a-SiO$_{2}$/a-InGaZnO$_{4}$ stack, O atom (bonded to 1 Ga at 1.94 Å and 3 Zn at 1.98 to 2.09 Å; 2.9 Å from the defect's centre; 2.2 Å into the amorphous InGaZnO4 from the interface) at interstitial O (charge -2; 1.8 Å into the amorphous InGaZnO4 from the interface) in a stack; r2SCAN ΔSCF on HSE06 geometries (remark: atoms' shifts narrowly missed their lab check; one small model of the interface; includes a wider rearrangement of the stack); O 1s chemical shift relative to the same atom in the absence of the defect -0.48 eV
amorphous Al2O3 on amorphous InGaZn4O7, O atom (bonded to 3 Al at 1.73 to 2.00 Å; 2.4 Å from the defect's centre; 2.1 Å into the amorphous Al2O3 from the interface) at Zn on Al's site (charge -1; 0.2 Å into the amorphous InGaZn4O7 from the interface) in a stack; r2SCAN ΔSCF on HSE06 geometries (remark: atoms' shifts narrowly missed their lab check; one small model of the interface); O 1s chemical shift relative to the same atom in the absence of the defect -0.73 eV
a-Al$_{2}$O$_{3}$/a-InGa$_{3}$Zn$_{2}$O$_{8}$ stack, O atom (bonded to 1 Ga at 1.95 Å, 1 W at 1.96 Å and 1 Zn at 2.00 Å; bonded to the added W; 1.6 Å into the amorphous InGa3Zn2O8 from the interface) at W on Ga's site with added H (charge +4; 2.5 Å into the amorphous InGa3Zn2O8 from the interface) in a stack; r2SCAN ΔSCF on HSE06 geometries (remark: atoms' shifts narrowly missed their lab check; one small model of the interface; includes a wider rearrangement of the stack; an unsure alignment; a lower structure may be missing); O 1s core-level shift with respect to the mean binding energy in the interior of a-InGa$_{3}$Zn$_{2}$O$_{8}$ without the defect 0.67 eV
amorphous In-Ga-Zn-O (In:Ga:Zn = 1:3:2), O atom (neighbours Ga at 1.93 Å (which has 3 O), Ga at 1.97 Å (4 O), Zn at 2.10 Å (5 O), In at 2.27 Å (5 O); 2.87 Å from the defect) at an O vacancy (charge 0; the missing O was bonded to 2 Ga and 1 Zn; nearest metals Ga at 1.5 Å, Ga at 1.5 Å, Zn at 2.0 Å, Ga at 2.9 Å and Zn at 3.5 Å); HSE06 ΔSCF on r2SCAN geometries (remark: not checked against measurements; a learned potential made the glass); core-electron binding energy shift ΔCEBE of O 1s from the O mean in the defect-free film 0.28 eV
a-SiO$_{2}$/1L-MoS$_{2}$ heterostructure, O atom (bonded to 2 Si at 1.61 Å with an angle of 137°; 5.3 Å from the defect's centre; 6.5 Å into the amorphous SiO2 from the interface) at an O vacancy (charge 0; 1.8 Å into the amorphous SiO2 from the interface) in a stack; PBEsol ΔSCF on HSE06+D3(BJ) geometries (remark: atoms' shifts narrowly missed their lab check; one small model of the interface); O 1s chemical shift relative to the same atom in the absence of the defect -0.09 eV; initial-state contribution to the O 1s core-level shift relative to the same atom without the defect -0.07 eV; final-state contribution to the O 1s core-level shift relative to the same atom without the defect -0.02 eV
HfO2 on Si(001), O atom (bonded to 3 Hf at 2.10 to 2.20 Å; 2.5 Å from the defect's centre; 2.4 Å into the amorphous HfO2 from the interface) at a Si dangling bond (backed by three Si) with added OH (charge 0; 0.5 Å into the amorphous HfO2 from the interface) in a stack; HSE06 ΔSCF (remark: atoms' shifts narrowly missed their lab check; one small model of the interface); O 1s chemical shift relative to the same atom in the absence of the defect 0.31 eV
alpha-beryllia, F$_{O}$–B$_{Be}$ complex, charge 0, atom: O with 1 B at 1.45 Å and 2 Be at 1.59 to 1.60 Å, 1.5 Å from the defect; HSE06 ΔSCF on r2SCAN geometries (remark: such values missed their lab check); O 1s core-level shift (CLS) referenced to the ideal bulk crystal -0.60 eV
a-HfO$_{2}$/a-In$_{3}$GaZn$_{2}$O$_{8}$ stack, O atom (bonded to 1 H at 1.00 Å, 1 Ga at 2.02 Å and 2 In at 2.18 to 2.44 Å; bonded to the added H; 3.0 Å into the amorphous In3GaZn2O8 from the interface) at an O vacancy with added 2 H (charge +4; 2.1 Å into the amorphous In3GaZn2O8 from the interface) in a stack; HSE06 ΔSCF (remark: atoms' shifts narrowly missed their lab check; one small model of the interface; includes a wider rearrangement of the stack; the passivant doesn't stay bonded at the defect); O 1s core-level shift with respect to the mean binding energy in the interior of a-In$_{3}$GaZn$_{2}$O$_{8}$ without the defect 2.53 eV
HfO$_{2}$ (monoclinic, (010) orientation) between TiN(001) electrode layers, O atom (bonded to 3 Hf at 2.02 to 2.13 Å; 2.7 Å from the defect's centre; 4.5 Å into the monoclinic HfO2(010) from the electrode's outer plane) at interstitial C (2.1 Å into the monoclinic HfO2(010) from the electrode's outer plane) in a stack; r2SCAN ΔSCF (remark: atoms' shifts narrowly missed their lab check; one small model of the interface; the stack has a lower, rebuilt form; includes a wider rearrangement of the stack; atoms move off their sites); O 1s chemical shift relative to the same atom in the absence of the defect -1.19 eV
Al$_{0.25}$Ga$_{0.75}$N(0001)–Al$_{2}$O$_{3}$ interface structure, added O atom (bonded to 3 Ga at 1.91 to 1.93 Å; 1.2 Å into the Al0.25Ga0.75N from the interface at the N face (000-1) of Al0.25Ga0.75N) at an N dangling bond (backed by three Ga) with O in place of the N (charge 0; 1.2 Å into the Al0.25Ga0.75N from the interface at the N face (000-1) of Al0.25Ga0.75N) in a stack; r2SCAN ΔSCF on HSE06 geometries (remark: atoms' shifts narrowly missed their lab check; one small model of the interface; the glass has partly ordered; includes this model's interface dipole); O 1s core-level shift with respect to the mean binding energy in the interior of a-Al$_{2}$O$_{3}$ without the defect -0.08 eV
monoclinic gallia, v$_{O}$–Be$_{Ga}$ complex, charge +1, on the O site with 3 Ga at 1.84 to 1.94 Å and the Ga site with 4 O at 1.84 to 1.87 Å, atom: O with 1 Be at 1.58 Å and 3 Ga at 2.05 to 2.06 Å, 1.6 Å from the defect; PBEsol ΔSCF on r2SCAN geometries (remark: such values missed their lab check); O 1s binding energy shift with respect to the corresponding site in the pristine bulk 0.00 eV; ΔE$_{B}$(O 1s) relative to the perfect-crystal O site average 0.11 eV
monoclinic HfO2(001) on amorphous SiO2, O atom (bonded to 1 Si at 1.62 Å and 1 Hf at 2.02 Å with an angle of 149°; 2.5 Å from the defect's centre; 1.3 Å into the amorphous SiO2 from the interface) at an O vacancy with added 2 H (charge +2; 0.9 Å into the monoclinic HfO2 from the interface) in a stack; HSE06 ΔSCF (remark: atoms' shifts narrowly missed their lab check; one small model of the interface); O 1s chemical shift relative to the same atom in the absence of the defect 0.75 eV
amorphous-Al$_{2}$O$_{3}$/β-Ga$_{2}$O$_{3}$($\bar{2}$01) stack, O atom (bonded to 2 Al at 1.76 to 1.78 Å and 1 Ga at 2.22 Å; 4.6 Å from the defect's centre; 1.0 Å into the amorphous Al2O3 from the interface) at an O vacancy (charge 0; 0.8 Å into the β-Ga2O3 from the interface) in a stack; HSE06 ΔSCF (remark: atoms' shifts narrowly missed their lab check; one small model of the interface; the glass has partly ordered; includes this model's interface dipole); shift in O 1s binding energy relative to the average O 1s line in pristine β-Ga$_{2}$O$_{3}$ -0.19 eV
anatase TiO$_{2}$(001) hydroxylated to 4.7 terminal OH groups/nm², O atom (bonded to H and C, and to Ti of the surface) of intact adsorbed BuOH, surface coverage 0.78 nm⁻²; PBEsol ΔSCF on r2SCAN+rVV10 geometries (remark: not checked against measurements; the real surface's full reconstruction is left out); core-level O 1s binding-energy shift (relative to O bonded to H and C in gaseous BuOH) 0.33 eV
amorphous In-Ga-Zn-O (In:Ga:Zn = 1:1:4), O atom (of a hydroxyl; neighbours Zn at 1.93 Å (which has 4 O), In at 2.22 Å (7 O); H at 0.965 Å; 0.97 Å from the defect) at interstitial H (charge -1; as a hydroxyl; nearest metals Zn at 2.5 Å, In at 2.6 Å, Zn at 2.9 Å, In at 2.9 Å and Zn at 3.4 Å); LAK ΔSCF on r2SCAN geometries (remark: a learned potential made the glass; metals trap two of the electrons, and in HSE06 such forms are almost never as stable as charge +1; includes a lasting rearrangement of the glass; without the cell's charged background, about 0.2 eV higher per unit of positive charge); core-electron binding energy shift ΔCEBE of O 1s from the O mean in the defect-free film 1.33 eV
amorphous HfO2 between W(110) electrodes with 6.2 more O per nm², O atom (bonded to 2 Hf at 2.10 to 2.25 Å and 2 W at 2.14 to 2.28 Å; 2.9 Å from the defect's centre; 1.7 Å into the amorphous HfO2 from the electrode's outer plane) at interstitial H (1.2 Å outside the electrode's outer plane) in a stack; PBEsol ΔSCF on r2SCAN geometries (remark: atoms' shifts narrowly missed their lab check; one small model of the interface; the stack has a lower, rebuilt form; the shift's zero is unsure by a few tenths of an eV); O 1s CLS vs. the mean BE 3–5.5 Å from the metal in defect-free a-HfO$_{2}$ -0.11 eV; frozen-orbital (initial-state) contribution to the O 1s BE shift relative to the mean line of defect-free amorphous HfO$_{2}$ at 3–5.5 Å from the metal 0.50 eV; O 1s core-level shift due to final-state effects, taking as reference the mean line 3 to 5.5 Å from the metal in the defect-free amorphous HfO$_{2}$ layer -0.61 eV
amorphous In-Zn oxide (In:Zn = 5:1), O atom (neighbours Zn at 1.98 Å (which has 4 O), In at 2.22 Å (5 O), In at 2.27 Å (6 O), In at 2.29 Å (5 O); 2.83 Å from the defect) at interstitial H (charge -1; as H on metal; nearest metals In at 1.7 Å, In at 2.5 Å, In at 3.1 Å, In at 3.3 Å and In at 3.4 Å); HSE06 ΔSCF on r2SCAN geometries (remark: not checked against measurements; a learned potential made the glass; usually not the lowest form at this charge; includes a lasting rearrangement of the glass; without the cell's charged background, about 0.2 eV higher per unit of positive charge); core-electron binding energy shift ΔCEBE of O 1s from the O mean in the defect-free film -0.01 eV
amorphous ternary oxide containing gallium and zinc in a mole ratio of 5 to 1, O atom (neighbours Ga at 1.85 Å (which has 4 O), Ga at 2.02 Å (4 O), Ga at 2.06 Å (5 O), Ga at 2.13 Å (6 O)), no defects, quench #8; HSE06 ΔSCF on r2SCAN geometries (remark: not checked against measurements; a learned potential made the glass); core-electron binding energy shift ΔCEBE of O 1s from the O mean in the defect-free film 0.45 eV
monoclinic hafnium dioxide [P2$_{1}$/c], Zr$_{Hf}$–Mg$_{Hf}$ complex, charge 0, atom: O with 1 O at 1.50 Å, 1 Hf at 2.19 Å, 1 Zr at 2.22 Å and 1 Mg at 2.27 Å, 2.2 Å from the defect; r2SCAN ΔSCF (remark: such values missed their lab check); O 1s binding energy shift with respect to the corresponding site in the pristine bulk 2.41 eV; ΔE$_{B}$(O 1s) relative to the perfect-crystal O site average 2.16 eV; initial-state contribution to the O 1s core-level shift relative to the same site in the perfect crystal 2.36 eV; final-state contribution to the O 1s core-level shift relative to the same site in the perfect crystal 0.05 eV
amorphous In-Zn oxide (In:Zn = 1:5), O atom (neighbours Zn at 1.91 Å (which has 4 O), Zn at 1.92 Å (4 O), Zn at 1.95 Å (4 O), Zn at 2.49 Å (5 O); 2.72 Å from the defect) at interstitial H (charge -1; as H on metal; nearest metals Zn at 1.6 Å, Zn at 1.9 Å, Zn at 2.1 Å, Zn at 3.0 Å and Zn at 3.1 Å); HSE06 ΔSCF on r2SCAN geometries (remark: not checked against measurements; a learned potential made the glass; usually not the lowest form at this charge; without the cell's charged background, about 0.2 eV higher per unit of positive charge); core-electron binding energy shift ΔCEBE of O 1s from the O mean in the defect-free film -0.68 eV
low-cristobalite SiO$_{2}$ (101) facet terminated by single silanols at 4.9/nm², O atom (in CHCuO2; bonded to C and Cu; one of 2 alike) of the adsorbed product of the step O-Cu(hfac)* + HCOOH → O-Cu(O2CH)* + Hhfac (earlier: Cu(hfac)2 binds at O-H and loses hfac as Hhfac), surface coverage 0.61 nm⁻²; r2SCAN ΔSCF on r2SCAN+rVV10 geometries (remark: not checked against measurements; the product may have lower forms); ΔBE(O 1s) vs. O bonded to C in HCOOH(g) -1.00 eV; O 1s BE shift, initial-state part (reference: O bonded to C in gas-phase HCOOH) 0.85 eV; final-state contribution to the O 1s core-level shift relative to O bonded to C in gas-phase HCOOH -1.85 eV
tetragonal SrTiO3 [I4/mcm], Pd on Ti's site, charge 0, atom: O with 1 Ti at 1.94 Å, 1 Pd at 1.98 Å and 4 Sr at 2.65 to 2.86 Å, 2.0 Å from the defect; PBEsol ΔSCF on r2SCAN geometries (remark: such values missed their lab check); O 1s binding energy shift with respect to the corresponding site in the pristine bulk 0.34 eV; ΔE$_{B}$(O 1s) relative to the perfect-crystal O site average 0.33 eV
amorphous ternary oxide containing indium and zinc in a mole ratio of 1 to 2, O atom (neighbours Zn at 1.87 Å (which has 3 O), Zn at 1.99 Å (4 O), Zn at 2.00 Å (4 O), Zn at 2.03 Å (4 O); 2.8 Å from the defect) at an O vacancy (charge +2; the missing O was bonded to 1 In and 3 Zn; nearest metals Zn at 1.6 Å, Zn at 2.2 Å, Zn at 2.2 Å, In at 3.2 Å and In at 3.3 Å); HSE06 ΔSCF on r2SCAN geometries (remark: not checked against measurements; a learned potential made the glass; includes a lasting rearrangement of the glass; without the cell's charged background, about 0.2 eV higher per unit of positive charge); core-electron binding energy shift ΔCEBE of O 1s from the O mean in the defect-free film 1.04 eV
pristine Pd(111), O atom (bonded to C; O-C 1.17 Å; one of 2 alike) of intact adsorbed Mo(CO)6, surface coverage 0.95 nm⁻²; RPBE ΔSCF on r2SCAN+rVV10 geometries (remark: not checked against measurements; at best metastable, as a reacted form is lower); O 1s XPS chemical shift (work function of the adsorbate-free surface added) from O bound to C in gas-phase molybdenum hexacarbonyl -3.21 eV